Computed values

- IrSi (Pnma), Ru on Ir's site: PBEsol on r2SCAN geometries (remark: not checked against measurements) defect formation energy of dissolved Ru, chemical potentials fixed by bulk Ru and bulk Ir 0.29 eV
- an extra Co atom in amorphous sp²-bonded BN, charge -1, Fermi level at mid-gap, mean over cells' lowest sites: PBEsol on r2SCAN geometries (remark: not checked against measurements; the glass is a bond-switching model; the guest binds to a flaw of the glass in some cells; the glass settled further in some cells) solution energy with respect to elemental bulk Co 1.49 eV, solution energy relative to a free Co atom -4.33 eV
- dititanium nitride (#136), zinc incorporated on the nitrogen sublattice: DFT (r2SCAN) (remark: not checked against measurements) solution energy of Zn relative to bulk Zn and N2 7.41 eV
- tantalum nitride (#189), cadmium incorporated on the tantalum sublattice, most stable of the symmetry-inequivalent sites: DFT (r2SCAN) (remark: not checked against measurements; may not be converged with the cell's size) defect formation energy of dissolved Cd, chemical potentials fixed by bulk Cd and bulk Ta 4.33 eV
- ScAl (Pm-3m), Ti on Sc's site, rich limits set by the pure elements or spontaneous vacancies, ignoring other compounds: DFT (r2SCAN) (remark: not checked against measurements) solution energy of Ti under Sc-rich conditions, relative to bulk Ti 0.59 eV, solution energy of Ti under Al-rich conditions, relative to bulk Ti -0.40 eV
- Ta2C (P-3m1), O trapped at a vacancy of C, O next to 6 Ta, including the vacancy's formation, O taken from O2 gas, removed C referred to the pure element: DFT (r2SCAN) (remark: not checked against measurements) solution energy E_sol excluding zero-point energy -1.14 eV, zero-point-corrected energy of solution ΔE_sol -1.12 eV
- an extra Ru atom in amorphous TiSi2O6, charge -1, Fermi level at mid-gap, mean over cells' lowest sites: PBEsol on r2SCAN geometries (remark: not checked against measurements; a learned potential made the glass) solution energy with respect to elemental bulk Ru 5.58 eV, solution energy relative to a free Ru atom -2.18 eV
- titanium disilicide (#63), antimony incorporated on the silicon sublattice, most stable of the symmetry-inequivalent sites: RPBE on r2SCAN geometries (remark: not checked against measurements) defect formation energy of dissolved Sb, chemical potentials fixed by bulk Sb and bulk Si 1.63 eV
- zirconium disilicide (#63), copper incorporated on the silicon sublattice, most stable of the symmetry-inequivalent sites: RPBE on r2SCAN geometries (remark: not checked against measurements) defect formation energy of dissolved Cu, chemical potentials fixed by bulk Cu and bulk Si 0.11 eV
- Mo3Al (#223), copper incorporated on the aluminum sublattice: PBEsol on r2SCAN geometries (remark: not checked against measurements) defect formation energy of dissolved Cu, chemical potentials fixed by bulk Cu and bulk Al 1.34 eV
- PtAl2 (Fm-3m), W on Al's site: RPBE on r2SCAN geometries (remark: not checked against measurements) defect formation energy of dissolved W, chemical potentials fixed by bulk W and bulk Al 2.58 eV
- TiAl (P4/mmm), Cl trapped at a vacancy of Ti, Cl next to 4 Ti and 4 Al, one Al atom moved from its own site to a site of Ti, including the vacancy's formation, Cl taken from Cl2 gas, removed Ti referred to the pure element: DFT (r2SCAN) (remark: not checked against measurements; run without spin, though r2SCAN would give the crystal moments) solution energy E_sol excluding zero-point energy 1.57 eV, zero-point-corrected energy of solution ΔE_sol 1.59 eV
- a-C:H (36% H) containing one added W atom, charge state 0, averaged over the lowest-energy site in each cell: DD-PBE0 on r2SCAN geometries (remark: not checked against measurements; the glass is a bond-switching model; the glass settled further in some cells; an electronic state is unsure) solution energy relative to a free W atom -4.41 eV
- hafnium nitride (#225), gallium incorporated on the hafnium sublattice, chemical potentials bounded by the elemental phases or spontaneous vacancy formation, competing compounds not considered: DFT (r2SCAN) (remark: not checked against measurements) solution energy of Ga under Hf-rich conditions, relative to bulk Ga 3.92 eV, solution energy of Ga under N-rich conditions, relative to bulk Ga 3.03 eV
- ZrB2 (P6/mmm), Au on B's site: PBEsol on r2SCAN geometries (remark: not checked against measurements; may not be converged with the cell's size) defect formation energy of dissolved Au, chemical potentials fixed by bulk Au and bulk B 4.82 eV
- niobium monocarbide (#225), palladium interstitial: optB86b-vdW on r2SCAN geometries (remark: not checked against measurements; it pushes an atom of C off its site) Pd defect formation energy (reference: elemental bulk Pd) 6.93 eV
- an extra Sc atom in hydrogenated amorphous silicon nitride (SiN:H) with 20% H, charge +2, Fermi level at mid-gap, mean over cells' lowest sites: DD-PBE0 on r2SCAN geometries (remark: not checked against measurements; the glass is a bond-switching model; the guest binds to a flaw of the glass in some cells) solution energy relative to a free Sc atom -3.96 eV
- tungsten disilicide (#139), hafnium incorporated on the silicon sublattice: optB86b-vdW on r2SCAN geometries (remark: not checked against measurements; may not be converged with the cell's size) defect formation energy of dissolved Hf, chemical potentials fixed by bulk Hf and bulk Si 1.82 eV
- interstitially incorporated Ni in amorphous Y2O3, q = -1, midgap Fermi level, mean over the most stable site in each supercell: PBEsol on r2SCAN geometries (remark: not checked against measurements; a learned potential made the glass; charge or spin leaves the guest in some cells; the glass settled further in some cells; an electronic state is unsure) solution energy with respect to elemental bulk Ni 2.80 eV, solution energy relative to a free Ni atom -2.66 eV
- interstitially incorporated Y in amorphous Si3N4, q = +3, midgap Fermi level, mean over the most stable site in each supercell: PBEsol on r2SCAN geometries (remark: not checked against measurements; a learned potential made the glass; the guest binds to a flaw of the glass in some cells; the glass settled further in some cells) solution energy with respect to elemental bulk Y -0.43 eV
- MoP (P-6m2), Be on P's site: optB86b-vdW on r2SCAN geometries (remark: not checked against measurements) defect formation energy of dissolved Be, chemical potentials fixed by bulk Be and bulk P 1.54 eV
- Pd2Si (P-62m), Mg on Si's site, the lowest of the inequivalent sites: RPBE on r2SCAN geometries (remark: not checked against measurements) defect formation energy of dissolved Mg, chemical potentials fixed by bulk Mg and bulk Si 0.12 eV
- tungsten carbide (#187), boron trapped by the carbon vacancy, B coordination: 6 W + 2 C, vacancy E_f included, reference states: α-B (rhombohedral) and pure C: PBEsol on rescaled r2SCAN geometries (remark: not checked against measurements) solution energy E_sol excluding zero-point energy 0.73 eV
- interstitially incorporated Nb in amorphous TaC, relaxed from the largest voids, site-averaged: RPBE on r2SCAN geometries (remark: not checked against measurements; a learned potential made the glass; an estimate, as the glass settled further at some sites; the glass settled further at some sites) solution energy with respect to elemental bulk Nb -1.27 eV
- rhodium aluminide (#221), germanium incorporated on the rhodium sublattice: PBEsol on r2SCAN geometries (remark: not checked against measurements) defect formation energy of dissolved Ge, chemical potentials fixed by bulk Ge and bulk Rh 3.55 eV
- dimolybdenum carbide (#60), boron trapped by the molybdenum vacancy, B coordination: 1 C + 4 Mo, vacancy E_f included, reference states: α-B (rhombohedral) and pure Mo: PBEsol on rescaled r2SCAN geometries (remark: not checked against measurements) solution energy E_sol excluding zero-point energy 2.63 eV
- interstitially incorporated Na in amorphous W39Si23N38, relaxed from the largest voids, site-averaged: DFT (r2SCAN) (remark: not checked against measurements; a learned potential made the glass; the glass settled further at some sites) solution energy with respect to elemental bulk Na -0.39 eV
- OsAl (#221), iodine interstitial, lowest-energy site, I kicks out Al and occupies its site, I coordinated by 8 Os and 7 Al, host Al displaced off-lattice, I referenced to gas-phase I2: r2SCAN+rVV10 on rescaled r2SCAN geometries (remark: not checked against measurements; the lowest interstitial has a host atom off its site, which may take a high barrier to reach; the small cell strains the interstitial, raising its energy) solution energy E_sol excluding zero-point energy 10.19 eV, solution energy E_sol with r²SCAN ZPE 10.22 eV
- a-As2Se3, one H2O molecule, most stable location in one simulation box, center-to-nearest-atom distance in undisturbed glass: 1.5 Å, shortest contact: H···Se 2.37 Å: rev-vdW-DF2 on r2SCAN+rVV10 geometries (remark: not checked against measurements; a learned potential made the glass) solution energy (relative to the free gas, negative if bound) -0.54 eV
- interstitially incorporated Ir in amorphous Sc2O3, q = +3, midgap Fermi level, mean over the most stable site in each supercell: r2SCAN+rVV10 on r2SCAN geometries (remark: not checked against measurements; a learned potential made the glass) solution energy with respect to elemental bulk Ir 3.46 eV, solution energy relative to a free Ir atom -4.12 eV
- Ni2Al3 (#164), magnesium incorporated on the aluminum sublattice, lowest-energy inequivalent site, rich limits bounded by the elemental phases or spontaneous vacancy formation, competing compounds not considered: DFT (r2SCAN) (remark: not checked against measurements) solution energy of Mg under Ni-rich conditions, relative to bulk Mg 0.09 eV, solution energy of Mg under Al-rich conditions, relative to bulk Mg 1.16 eV
- tantalum carbide (#225), scandium incorporated on the tantalum sublattice: DFT (r2SCAN) (remark: not checked against measurements) defect formation energy of dissolved Sc, chemical potentials fixed by bulk Sc and bulk Ta -1.26 eV